Calculated properties

Ge4SeS3 (P-1), Al interstitial defect, ordered phase of the alloy; r2SCAN+rVV10 with HSE06 band edges (remark: a lower state may be missing; a charge may not be stable; unreliable, as a larger cell changes the relaxation energy greatly); reorganization energy for electron capture by the q = +2 defect: 0.57 eV
α-Al2O3 (R-3c), C-Mg pair (C_Al–Mg_Al), charge -1, C1 symmetry, local vibrational mode: the 2nd highest of 2; HSE06 at r2SCAN's lattice (remark: its lab check passed, but had no case like this); harmonic frequency ω: 1093 cm⁻¹
thermal ALD of Ir on Ir(111) from IrH(PF3)4, then N2H4, doses: 10 Pa for 2 s then 100 Pa for 10 s, with 5 s purges; a mean-field microkinetic model on optB88-vdW//rev-vdW-DF2 (worse than guessing on published processes) (remark: this model missed its lab check; no growth of Ir; that may be false, as this functional puts deposition too far uphill); net Ir growth per cycle at 300 °C: 0.063 atoms/nm²
amorphous indium gallium oxide with an atomic In:Ga ratio of 2:1, O atom (of a hydroxyl; neighbours Ga at 2.09 Å (which has 6 O), In at 2.14 Å (4 O), In at 2.26 Å (6 O); H at 0.990 Å; 0.99 Å from the defect) at two interstitial H from a split H2 (charge 0; as one H on metal and a hydroxyl; the metals nearest to either H are In at 1.8 Å, Ga at 2.6 Å, In at 2.7 Å, In at 2.7 Å and In at 2.8 Å); HSE06 on r2SCAN geometries (remark: such values missed their lab check; a learned potential made the glass); ¹⁷O NMR quadrupolar coupling parameter C_Q: -4.62 MHz; asymmetry parameter η of the electric field gradient tensor: 0.25